Computed values

Task: estimate the DFT-PBEsol result for As3Al2N3P2 (space group Cm).
Answer: enthalpy of formation -0.08 eV atom⁻¹